Q: What does PBEsol on r2SCAN+rVV10 geometries give for a β-Ga2O3 film (C2/m phase, (100) orientation, free-standing, 6 cation layers) (indexed on a 12.2 × 3.0 × 5.8 Å cell, 2×1 cell, bare, doped with 1 Mg for Ga and 1 interstitial H per 35 Å² cell, dopants in the second cation layer) (remark: not checked against measurements)?
A: The solution energy (taking up rock-salt MgO and H2O and giving off β-Ga2O3) is -0.133 eV per Mg and the Δ(E_vac,near − E_vac,far) on doping (faces near to and far from the dopants) is 0.10 eV.

Q: What does LDA on r2SCAN+rVV10 geometries give for a free-standing HfO2 slab (parent phase: monoclinic P21/c, orientation: (001), cation layers: 6) (2×1 supercell, non-passivated, 1 Mg_Hf and 1 V_O in each 53 Å² cell, dopants placed in the outermost cation layer) (remark: not checked against measurements)?
A: The solution energy of Mg taking up rock-salt MgO and giving off monoclinic HfO2 is -0.315 eV per Mg and the Δ(E_vac,near − E_vac,far) on doping (faces near to and far from the dopants) is -0.53 eV.

Q: What does one-shot HSE06 on r2SCAN+rVV10 orbitals and geometries give for an unsupported w-ZnO(0001) film (P6_3mc, 7 cation layers) (2 × 2, OH⁻ and H⁺ adsorbed on the positive and negative faces respectively, 2 of each per cell, 1 Mg for Zn per 36 Å² cell in the middle layers) (remark: not checked against measurements)?
A: The solution energy (taking up rock-salt MgO and giving off wurtzite ZnO) is 0.145 eV per Mg.